Simulation summary

Formula; Symmetry; Functional; Remark; Mixing energy relative to PbO2 and PbS2 in the Pa-3 structure [meV/atom]
Pb4SO7; R3, No. 146; DFT-r2SCAN; doubtful: the cell and its end members may not have kept one structure; 142.8
PbSO; P213; DFT-r2SCAN; doubtful: the cell and its end members may not have kept one structure; 281.0